Crystal	Functional	Remark	Result
CuAlS$_2$(101) [I$\bar{4}$2d]/BN(0001) [P6$_3$/mmc]	r2SCAN+rVV10 with HSE06 band edges	-	valence-band offset (film minus the substrate) 0.54 eV; conduction-band offset (film minus the substrate) -1.84 eV
TlI(111) [Cmcm]/Sr$_4$As$_2$O(001) [I4/mmm] interface	r2SCAN+rVV10	-	work per unit area to separate the interface into two free surfaces 0.60 J/m²; minimum interfacial distance 2.70 Å; interface dipole potential step ΔV 0.71 eV
Pm-3m HfIr3(100) on P63/mmc SrCuAs(10-10)	r2SCAN+rVV10 with HSE06 band edges	this method failed a lab check: a barrier's change between two metals on one substrate	φ$_{Bn}$ 0.63 eV; φ$_{Bp}$ -0.10 eV
Zr$_3$GeO$_8$(101) [I$\bar{4}$2m]/MoTe$_2$(0001) [P6$_3$/mmc]	r2SCAN+rVV10 with HSE06 band edges	-	valence-band offset (film minus the substrate) -2.21 eV; conduction-band offset (film minus the substrate) 2.30 eV
interface between crystalline NbZr and amorphous Al$_2$O$_3$, interfacial oxygen 7 nm⁻²	r²SCAN	a learned potential made the glass; this method failed its lab check	WF_eff 3.489 eV
Fd-3m PrMg2(100) on Fm-3m KF(100)	r2SCAN+rVV10	this method failed a lab check: work of separation	work per unit area to separate the interface into two free surfaces 0.59 J/m²
Nb$_2$C(01$\bar{1}$1) covered by Hf(0001)	r2SCAN+rVV10	-	interfacial distance 2.28 Å
CoAl/ZnS(110) interface	r2SCAN with HSE06 band edges	this method failed a lab check: a barrier's change between two contacts on one III–V crystal; this method failed a lab check: a barrier's change between two nitrides or other such compounds on Si or Ge	φ$_{Bn}$ 1.51 eV; φ$_{Bp}$ 1.85 eV
PtGe$_2$(010) [Pnnm]/MgO(100) [Fm$\bar{3}$m] interface	r2SCAN+rVV10	this method failed a lab check: work of separation	work per unit area to separate the interface into two free surfaces 0.73 J/m²
TmIn$_3$(100) [Pm$\bar{3}$m]/Rb$_2$PbCl$_6$(100) [Fm$\bar{3}$m] stack	r2SCAN+rVV10 with HSE06 band edges	this method failed a lab check: a barrier's change between two metals on one substrate; 4f levels left out	φ$_{Bn}$ 0.38 eV; φ$_{Bp}$ 1.89 eV
interface between crystalline NbC and amorphous Al$_2$O$_3$, interfacial oxygen 2 nm⁻²	r2SCAN with HSE06 band edges	a learned potential made the glass; doubtful	φ$_{Bp}$ 3.029 eV
PtTe(0001) [R$\bar{3}$m]/MgCu$_2$(110) [Fd$\bar{3}$m] interface	r2SCAN+rVV10	-	work per unit area to separate the interface into two free surfaces 1.69 J/m²; minimum interfacial distance 2.52 Å; contact potential across the interface 0.63 eV